formula; space group; case; theory; density of states within about 0.4 eV of the Fermi level [states/eV per atom]
Ti2V5W5; P3m1; neutral Ti vacancy (14-fold site), 36-atom cell; DFT-HSE06; 0.894
SrCo2GeP; I4mm, no. 107; Zn substitutional on Ge, sublattice concentration 1/5; DFT-r2SCAN; 0.516